Simulation summary

* Ti₄NbMo₃N₄ [I4mm]: HSEsol calculated bandgap energy 0.00 eV
* Mn2GaB6 [R-3m], on the lattice of Al2GaB6: vdW-DF-cx+SOC net spin moment 0.60 μ_B/atom